DFT results

According to r2SCAN, Ca2NiAu3Al4 (space group P-4m2) (remark: metallic, and in good metals electrons carry most of the heat) has a B/G of 3.59, a longitudinal sound velocity of 4.13 km s⁻¹, a shear-wave speed cs of 1.86 km s⁻¹, a Debye velocity of 2.10 km s⁻¹, a TD of 233 K and a minimum lattice thermal conductivity of 0.61 W m-1 K-1. At the r2SCAN level, Fr2NaCoH6 (space group P-3m1) shows a B/G of 1.64, a longitudinal sound velocity of 2.24 km s⁻¹, a shear-wave speed cs of 1.30 km s⁻¹, a Debye velocity of 1.44 km s⁻¹, a TD of 162 K and a minimum lattice thermal conductivity of 0.38 W m-1 K-1. At the r2SCAN level, Ca2ZnGe2 (space group C2/m) (remark: metallic, and in good metals electrons carry most of the heat) shows a B/G of 1.37, a longitudinal sound velocity of 5.03 km s⁻¹, a shear-wave speed cs of 3.06 km s⁻¹, a Debye velocity of 3.38 km s⁻¹, a TD of 359 K and a minimum lattice thermal conductivity of 0.79 W m-1 K-1. According to r2SCAN+rVV10, GeVTe6 (space group C2/m) has a B/G of 1.61, a longitudinal sound velocity of 2.71 km s⁻¹, a shear-wave speed cs of 1.58 km s⁻¹, a Debye velocity of 1.75 km s⁻¹, a TD of 169 K and a minimum lattice thermal conductivity of 0.34 W m-1 K-1. According to r2SCAN+rVV10, HfSe5 (space group Cmcm) has a B/G of 2.01, a longitudinal sound velocity of 2.90 km s⁻¹, a shear-wave speed cs of 1.59 km s⁻¹, a Debye velocity of 1.77 km s⁻¹, a TD of 178 K and a minimum lattice thermal conductivity of 0.39 W m-1 K-1. According to r2SCAN, olivine Mn2GeS4 has a B/G of 2.01, a longitudinal sound velocity of 5.23 km s⁻¹, a shear-wave speed cs of 2.86 km s⁻¹, a Debye velocity of 3.19 km s⁻¹, a TD of 348 K and a minimum lattice thermal conductivity of 0.82 W m-1 K-1. At the r2SCAN level, Ba4IrGa3 (space group Pmm2) (remark: metallic, and in good metals electrons carry most of the heat) shows a B/G of 2.50, a longitudinal sound velocity of 2.63 km s⁻¹, a shear-wave speed cs of 1.35 km s⁻¹, a Debye velocity of 1.51 km s⁻¹, a TD of 139 K and a minimum lattice thermal conductivity of 0.29 W m-1 K-1. According to r2SCAN, Ca2LaSbO6 (space group R-3) has a B/G of 2.04, a longitudinal sound velocity of 6.50 km s⁻¹, a shear-wave speed cs of 3.54 km s⁻¹, a Debye velocity of 3.95 km s⁻¹, a TD of 482 K and a minimum lattice thermal conductivity of 1.3 W m-1 K-1. At the r2SCAN level, ZnPbP14 (space group Pnma) shows a B/G of 1.38, a longitudinal sound velocity of 4.13 km s⁻¹, a shear-wave speed cs of 2.50 km s⁻¹, a Debye velocity of 2.77 km s⁻¹, a TD of 297 K and a minimum lattice thermal conductivity of 0.66 W m-1 K-1. According to r2SCAN, V6FeCo (space group P4/mmm) (remark: metallic, and in good metals electrons carry most of the heat) has a B/G of 2.08, a longitudinal sound velocity of 6.14 km s⁻¹, a shear-wave speed cs of 3.32 km s⁻¹, a Debye velocity of 3.71 km s⁻¹, a TD of 477 K and a minimum lattice thermal conductivity of 1.3 W m-1 K-1. According to r2SCAN, Y4SiCBi (space group Cmcm) (remark: metallic, and in good metals electrons carry most of the heat) has a B/G of 1.73, a longitudinal sound velocity of 4.79 km s⁻¹, a shear-wave speed cs of 2.73 km s⁻¹, a Debye velocity of 3.04 km s⁻¹, a TD of 309 K and a minimum lattice thermal conductivity of 0.67 W m-1 K-1. At the r2SCAN level, SrAl3Ge (space group I4mm) (remark: metallic, and in good metals electrons carry most of the heat) shows a B/G of 2.80, a longitudinal sound velocity of 4.78 km s⁻¹, a shear-wave speed cs of 2.35 km s⁻¹, a Debye velocity of 2.64 km s⁻¹, a TD of 282 K and a minimum lattice thermal conductivity of 0.68 W m-1 K-1. At the r2SCAN level, Sr2InAlS5 (space group Cmc21) shows a B/G of 2.49, a longitudinal sound velocity of 4.55 km s⁻¹, a shear-wave speed cs of 2.33 km s⁻¹, a Debye velocity of 2.61 km s⁻¹, a TD of 272 K and a minimum lattice thermal conductivity of 0.63 W m-1 K-1. At the r2SCAN level, Ta2Ru3Pd3 (space group Pmmm) (remark: metallic, and in good metals electrons carry most of the heat) shows a B/G of 1.95, a longitudinal sound velocity of 5.69 km s⁻¹, a shear-wave speed cs of 3.14 km s⁻¹, a Debye velocity of 3.50 km s⁻¹, a TD of 424 K and a minimum lattice thermal conductivity of 1.1 W m-1 K-1. According to r2SCAN, BaSrSnO4 (space group Cmcm) has a B/G of 1.93, a longitudinal sound velocity of 5.67 km s⁻¹, a shear-wave speed cs of 3.14 km s⁻¹, a Debye velocity of 3.50 km s⁻¹, a TD of 416 K and a minimum lattice thermal conductivity of 1.1 W m-1 K-1. At the r2SCAN level, Ba2Mg3In4Al (space group P-4m2) (remark: metallic, and in good metals electrons carry most of the heat) shows a B/G of 1.67, a longitudinal sound velocity of 3.76 km s⁻¹, a shear-wave speed cs of 2.17 km s⁻¹, a Debye velocity of 2.41 km s⁻¹, a TD of 234 K and a minimum lattice thermal conductivity of 0.48 W m-1 K-1.